At the LAK ΔSCF on r2SCAN geometries level, a Ga atom (with a share of the trapped electrons; neighbours O at 1.87, 1.87 and 2.04 Å; nearest metal Zn at 2.40 Å; 1.45 Å from the defect) at an O vacancy with one H 2.7 Å away (charge -1; as H on metal; the missing O was bonded to 1 Ga and 2 Zn; the metals nearest to the vacant site are Ga at 1.4 Å, Zn at 1.8 Å, Ga at 2.9 Å, Zn at 3.4 Å and Ga at 3.7 Å) in low-density a-InGaZnO₄ (ρ = 5.53 g/cm³) (remark: not checked against measurements; a learned potential made the glass; metals trap two of the electrons, and in HSE06 such forms are almost never as stable as charge +1; without the cell's charged background, about 0.2 eV higher per unit of positive charge) shows a Ga 2p core-level binding energy shift relative to the Ga average in the defect-free film of -0.81 eV.
At the HSE06 ΔSCF on r2SCAN geometries level, the nearest metal to an H on metal at an O vacancy holding one H (charge +1) in gallium zinc oxide (amorphous, 2 Ga per 1 Zn) (remark: not checked against measurements; a learned potential made the glass; without the cell's charged background, about 0.2 eV higher per unit of positive charge; some sites include a lasting rearrangement of the glass) shows a Ga 2p BE shift vs. the defect-free film's Ga mean (average of 23 Ga sites) of 0.05 eV, a Ga 2p BE shift vs. the defect-free film's Ga mean (lowest of 23 Ga sites) of -1.06 eV, a Ga 2p BE shift vs. the defect-free film's Ga mean (highest of 23 sites occupied by Ga) of 0.67 eV, a site-averaged gallium 2p core-electron binding energy shift (ΔCEBE) for the 18 sites bonded to 3 oxygen and 1 hydrogen atoms, relative to the gallium mean in the defect-free film of 0.13 eV and a site-averaged gallium 2p core-electron binding energy shift (ΔCEBE) for the 5 sites bonded to 4 oxygen and 1 hydrogen atoms, relative to the gallium mean in the defect-free film of -0.22 eV.
At the LAK ΔSCF on r2SCAN geometries level, a Ga atom (with a share of the trapped electrons; neighbours O at 1.87, 1.87 and 1.94 Å; nearest metal Ga at 2.39 Å; 1.63 Å from the defect) at an O vacancy with one H 2.2 Å away (charge -1; as H on metal; the missing O was bonded to 2 Ga and 1 Zn; the metals nearest to the vacant site are Ga at 1.6 Å, Ga at 1.7 Å, Zn at 2.4 Å, Ga at 3.0 Å and Ga at 3.1 Å) in gallium zinc oxide (amorphous, 5 Ga per 1 Zn) (remark: not checked against measurements; a learned potential made the glass; metals trap two of the electrons; without the cell's charged background, about 0.2 eV higher per unit of positive charge) shows a Ga 2p core-level binding energy shift relative to the Ga average in the defect-free film of -0.27 eV.
According to HSE06 ΔSCF, a Ga atom (bonded to 1 O at 1.83 Å and 2 As at 2.45 to 2.47 Å; 3.2 Å from the defect's centre; 0.6 Å into the In0.5Ga0.5As from the interface) at an O vacancy (charge +2; 0.8 Å into the amorphous Al2O3 from the interface) in a stack of overlayer of Al₂O₃ on (001)-oriented In₀.₅Ga₀.₅As terminated by cations (remark: atoms' shifts narrowly missed their lab check; one small model of the interface; the alloy is an ordered stand-in; atoms move off their sites) has a Ga 2p core-level shift relative to the same atom in the defect-free structure of 0.53 eV.
According to LAK ΔSCF on r2SCAN geometries, a Ga atom (neighbours O at 1.79, 1.83 and 1.90 Å; H at 1.68 Å; nearest metal Ga at 2.89 Å; 1.68 Å from the defect) at an O vacancy holding one H (charge +1; as H on metal; the missing O was bonded to 2 In and 2 Ga; nearest metals Ga at 1.8 Å, Ga at 2.1 Å, In at 2.5 Å, In at 2.6 Å and In at 3.6 Å) in amorphous indium gallium zinc oxide with an atomic ratio of In:Ga:Zn = 3:2:1 (remark: not checked against measurements; a learned potential made the glass; without the cell's charged background, about 0.2 eV higher per unit of positive charge) has a Ga 2p core-level binding energy shift relative to the Ga average in the defect-free film of 0.44 eV.
According to HSE06 ΔSCF, a Ga atom (bonded to 2 O at 1.78 to 1.95 Å and 2 N at 1.92 to 1.93 Å; 2.0 Å from the defect's centre; 0.7 Å into the GaN from the interface at the Ga face (0001) of GaN) at an N vacancy (charge -1; 1.3 Å into the GaN from the interface at the Ga face (0001) of GaN) in a stack of SiO₂/GaN stack with interfaces on the polar GaN faces (remark: atoms' shifts narrowly missed their lab check; one small model of the interface; atoms move off their sites) has a Ga 2p core-level shift relative to the same atom in the defect-free structure of -0.30 eV.
According to LAK ΔSCF on r2SCAN geometries, a Ga atom (neighbours O at 1.81, 1.82, 1.83 and 1.86 Å; nearest metal Zn at 2.81 Å; 2.29 Å from the defect) at interstitial H (charge +1; as a hydroxyl; nearest metals Ga at 2.3 Å, Ga at 2.3 Å, Zn at 2.4 Å, Ga at 2.7 Å and Zn at 3.0 Å) in gallium zinc oxide (amorphous, 1 Ga per 1 Zn) (remark: not checked against measurements; a learned potential made the glass; includes a lasting rearrangement of the glass; without the cell's charged background, about 0.2 eV higher per unit of positive charge) has a Ga 2p core-level binding energy shift relative to the Ga average in the defect-free film of -0.16 eV.
At the r2SCAN ΔSCF on HSE06 geometries level, a Ga atom (bonded to 3 N at 1.93 to 1.94 Å; 2.0 Å from the defect's centre; 3.6 Å into the GaN from the interface at the Ga face (0001) of GaN) at an N vacancy (charge +1; 4.2 Å into the GaN from the interface at the Ga face (0001) of GaN) in a stack of Al₀.₂₅Ga₀.₇₅N coherently grown on (0001)-oriented GaN (remark: atoms' shifts narrowly missed their lab check; one small model of the interface; the alloy is an ordered stand-in) shows a Ga 2p core-level shift relative to the same atom in the defect-free structure of 0.52 eV.
At the r2SCAN ΔSCF level, a Ga atom (neighbours O at 1.82, 1.84 and 1.90 Å; H at 1.57 Å; nearest metal In at 3.04 Å; 1.57 Å from the defect) at an O vacancy holding one H (charge +1; as H on metal; the missing O was bonded to 2 In and 2 Ga; nearest metals In at 1.9 Å, Ga at 2.0 Å, In at 2.1 Å, Ga at 2.9 Å and Ga at 3.6 Å) in indium gallium oxide (amorphous, 2 In per 1 Ga) (remark: not checked against measurements; a learned potential made the glass; includes a lasting rearrangement of the glass; without the cell's charged background, about 0.2 eV higher per unit of positive charge) shows a Ga 2p core-level binding energy shift relative to the Ga average in the defect-free film of -0.09 eV.
At the r2SCAN ΔSCF level, a Ga atom (with a share of the trapped electrons; neighbours O at 1.89, 1.93 and 1.96 Å; nearest metal Ga at 2.44 Å; 1.55 Å from the defect) at an O vacancy (charge 0; the missing O was bonded to 2 Ga and 1 Zn; nearest metals Ga at 1.6 Å, Ga at 1.9 Å, Zn at 2.6 Å, Ga at 3.0 Å and Ga at 3.1 Å) in amorphous In-Ga-Zn oxide (In:Ga:Zn = 1:2:1) (remark: not checked against measurements; a learned potential made the glass) shows a Ga 2p core-level binding energy shift relative to the Ga average in the defect-free film of -0.06 eV.
At the r2SCAN ΔSCF level, Zr on Ga's site next to interstitial O in beta-Ga2O3 [C2/m] (charge -1, on the Ga site with 6 O at 1.94 to 2.07 Å, atom: Ga with 5 O at 1.89 to 1.91 Å, 1.9 Å from the defect) (remark: such values missed their lab check, which had only other elements) shows a Ga 2p core-level shift relative to the same site in the perfect crystal of -0.94 eV, a Ga 2p core-level binding energy shift relative to the average over Ga sites in the perfect crystal of -0.90 eV, a Ga 2p BE shift due to initial-state effects, relative to the same lattice site in the pristine bulk of -0.93 eV and a final-state relaxation contribution to the Ga 2p BE shift from the perfect-lattice value at the same site of -0.01 eV.
At the r2SCAN ΔSCF level, a Ga atom (neighbours O at 1.83, 1.85, 1.87 and 1.91 Å; nearest metal Ga at 3.19 Å; 2.42 Å from the defect) at interstitial H (charge +1; as a hydroxyl; nearest metals Ga at 2.3 Å, Zn at 2.3 Å, Ga at 2.4 Å, Ga at 2.5 Å and In at 2.8 Å) in amorphous indium gallium zinc oxide with an atomic ratio of In:Ga:Zn = 1:4:1 (remark: not checked against measurements; a learned potential made the glass; without the cell's charged background, about 0.2 eV higher per unit of positive charge) shows a Ga 2p core-level binding energy shift relative to the Ga average in the defect-free film of 0.53 eV.
According to LAK ΔSCF on r2SCAN geometries, a Ga atom (neighbours O at 1.84, 2.01, 2.04 and 2.07 Å; H at 1.68 Å; nearest metal Zn at 2.80 Å; 1.68 Å from the defect) at an O vacancy holding two H (charge +2; as one H on metal and a hydroxyl; the missing O was bonded to 2 In and 1 Ga; nearest metals Ga at 1.8 Å, In at 2.3 Å, In at 2.4 Å, Zn at 3.4 Å and Zn at 3.7 Å) in amorphous indium gallium zinc oxide with an atomic ratio of In:Ga:Zn = 5:1:6 (remark: not checked against measurements; a learned potential made the glass; without the cell's charged background, about 0.2 eV higher per unit of positive charge) has a Ga 2p core-level binding energy shift relative to the Ga average in the defect-free film of 0.25 eV.
According to LAK ΔSCF on r2SCAN geometries, a Ga atom (with a share of the trapped electrons; neighbours O at 1.87, 1.88 and 1.97 Å; nearest metal In at 2.67 Å; 1.79 Å from the defect) at an O vacancy holding one H (charge -1; as H on metal; the missing O was bonded to 1 In and 2 Ga; nearest metals In at 1.8 Å, Ga at 1.8 Å, Ga at 2.4 Å, Zn at 2.8 Å and In at 2.9 Å) in amorphous indium gallium zinc oxide with an atomic ratio of In:Ga:Zn = 2:3:1 (remark: not checked against measurements; a learned potential made the glass; metals trap two of the electrons, and in HSE06 such forms are almost never as stable as charge +1; without the cell's charged background, about 0.2 eV higher per unit of positive charge) has a Ga 2p core-level binding energy shift relative to the Ga average in the defect-free film of -0.24 eV.
According to HSE06 ΔSCF on r2SCAN geometries, a Ga atom (with a share of the trapped electrons; neighbours O at 1.88, 1.96, 2.02 and 2.06 Å; nearest metal Ga at 2.63 Å; 1.71 Å from the defect) at an O vacancy (charge 0; the missing O was bonded to 3 Ga; nearest metals Ga at 1.5 Å, Ga at 1.7 Å, Ga at 1.9 Å, Ga at 3.6 Å and Ga at 3.6 Å) in indium gallium oxide (amorphous, 1 In per 5 Ga) (remark: not checked against measurements; a learned potential made the glass) has a Ga 2p core-level binding energy shift relative to the Ga average in the defect-free film of -0.46 eV.
According to LAK ΔSCF on r2SCAN geometries, a metal with a share of the trapped electrons at an O vacancy (charge 0) in indium gallium oxide (amorphous, 3 In per 1 Ga) (remark: not checked against measurements; a learned potential made the glass; some sites may ionize in a larger cell; some sites aren't minima in HSE06) has a Ga 2p BE shift vs. the defect-free film's Ga mean (average of 14 Ga sites) of -0.52 eV, a Ga 2p BE shift vs. the defect-free film's Ga mean (lowest of 14 Ga sites) of -1.33 eV, a Ga 2p BE shift vs. the defect-free film's Ga mean (highest of 14 sites occupied by Ga) of -0.12 eV and a 1σ spread of the Ga 2p core-level binding-energy shift over 14 sites where that atom is Ga of 0.33 eV.
According to PBEsol ΔSCF on r2SCAN geometries, a Ga-site vacancy paired with a Sb-site vacancy in zinc-blende GaSb [No. 216] (charge -2, atom: Ga with 3 Sb at 2.61 to 2.62 Å, 3.2 Å from the defect) (remark: such values missed their lab check, which had only other elements; one k-point can split like atoms by about 0.3 eV; less sure, as charge may have moved towards the hole) has a Ga 2p core-electron binding energy shift (ΔCEBE) relative to the pristine lattice of 0.09 eV.
At the r2SCAN ΔSCF level, a Ga atom (with a share of the trapped electrons; neighbours O at 1.83, 1.85 and 1.99 Å; nearest metal Ga at 2.42 Å; 1.27 Å from the defect) at an O vacancy (charge 0; the missing O was bonded to 2 Ga and 1 Zn; nearest metals Ga at 1.3 Å, Ga at 1.5 Å, Zn at 2.6 Å, Zn at 3.1 Å and Zn at 3.1 Å) in gallium zinc oxide (amorphous, 1 Ga per 5 Zn) (remark: not checked against measurements; a learned potential made the glass) shows a Ga 2p core-level binding energy shift relative to the Ga average in the defect-free film of -0.51 eV.
At the PBEsol ΔSCF on HSE06 geometries level, a Ga atom (bonded to 3 O at 1.80 to 1.83 Å and 1 F at 1.91 Å; bonded to the added F; 5.8 Å into the amorphous InGaZnO4 from the interface) at an O vacancy with added F (charge +1; 6.4 Å into the amorphous InGaZnO4 from the interface) in a stack of all-amorphous SiO₂-on-InGaZnO₄ stack (remark: atoms' shifts narrowly missed their lab check; one small model of the interface) shows a Ga 2p core-level shift relative to the same atom in the defect-free structure of 0.81 eV, an initial-state Ga 2p binding energy shift relative to the same atom in the defect-free structure of 0.70 eV and a contribution of final-state screening to the gallium 2p XPS shift compared with the same atom without the defect of 0.11 eV.
At the HSE06 ΔSCF on r2SCAN geometries level, Ru incorporated on the Ga sublattice in CuAu-I ordered In₀.₅Ga₀.₅As (In and Ga in alternate (001) planes (the real alloy is mostly random), charge +1, atom: Ga with 4 As at 2.47 to 2.53 Å, 4.1 Å from the defect) (remark: such values missed their lab check, which had only other elements; one k-point can split like atoms by about 0.3 eV) shows a Ga 2p core-electron binding energy shift (ΔCEBE) relative to the pristine lattice of 0.15 eV.
At the r2SCAN ΔSCF level, a Ga atom (with a share of the trapped electrons; neighbours O at 1.90, 1.91 and 1.93 Å; nearest metal Zn at 2.60 Å; 5.35 Å from the defect) at interstitial H (charge -1; as a hydroxyl; nearest metals Zn at 2.5 Å, Zn at 2.6 Å, Ga at 2.7 Å, Zn at 2.7 Å and Ga at 2.7 Å) in gallium zinc oxide (amorphous, 1 Ga per 2 Zn) (remark: not checked against measurements; a learned potential made the glass; metals trap two of the electrons, and in HSE06 such forms are almost never as stable as charge +1; includes a lasting rearrangement of the glass; without the cell's charged background, about 0.2 eV higher per unit of positive charge) shows a Ga 2p core-level binding energy shift relative to the Ga average in the defect-free film of -0.51 eV.
At the r2SCAN ΔSCF level, a Ga atom (neighbours O at 1.90, 2.00, 2.03, 2.09 and 2.17 Å; H at 1.72 Å; nearest metal In at 2.93 Å; 1.72 Å from the defect) at interstitial H (charge -1; as H on metal; nearest metals Ga at 1.7 Å, Zn at 2.2 Å, In at 2.2 Å, Zn at 2.8 Å and In at 3.1 Å) in amorphous In-Ga-Zn oxide (In:Ga:Zn = 1:1:2) (remark: not checked against measurements; a learned potential made the glass; usually not the lowest form at this charge; without the cell's charged background, about 0.2 eV higher per unit of positive charge) shows a Ga 2p core-level binding energy shift relative to the Ga average in the defect-free film of -0.09 eV.
According to LAK ΔSCF on r2SCAN geometries, a Ga atom (neighbours O at 1.82, 1.85 and 1.91 Å; H at 1.63 Å; nearest metal In at 3.09 Å; 1.63 Å from the defect) at an O vacancy holding one H (charge +1; as H on metal; the missing O was bonded to 2 In and 1 Ga; nearest metals Ga at 2.0 Å, In at 2.3 Å, In at 2.7 Å, Zn at 3.7 Å and Ga at 3.8 Å) in amorphous indium gallium zinc oxide with an atomic ratio of In:Ga:Zn = 10:1:1 (remark: not checked against measurements; a learned potential made the glass; without the cell's charged background, about 0.2 eV higher per unit of positive charge) has a Ga 2p core-level binding energy shift relative to the Ga average in the defect-free film of 0.71 eV.
According to PBEsol ΔSCF on HSE06 geometries, a Ga atom (bonded to 2 O at 1.83 to 1.85 Å and 2 N at 1.87 to 1.99 Å; bonded to the added N; 1.0 Å into the amorphous InGa3Zn2O8 from the interface) at an O vacancy with 2 N in place of 2 O beside it (charge 0; 0.2 Å into the amorphous InGa3Zn2O8 from the interface) in a stack of all-amorphous HfO₂-on-InGa₃Zn₂O₈ stack (remark: atoms' shifts narrowly missed their lab check; one small model of the interface; includes a wider rearrangement of the stack; atoms move off their sites) has a Ga 2p XPS peak shift toward higher binding energy from the average position inside the amorphous InGa₃Zn₂O₈ before the defect is introduced of -0.98 eV, a Ga 2p binding energy shift due to initial-state effects, relative to the line averaged over the interior of the amorphous InGa₃Zn₂O₈ before the defect is introduced of -0.54 eV and a Ga 2p final-state shift, referenced to the mean peak position in the interior of the pristine amorphous InGa₃Zn₂O₈ of -0.44 eV.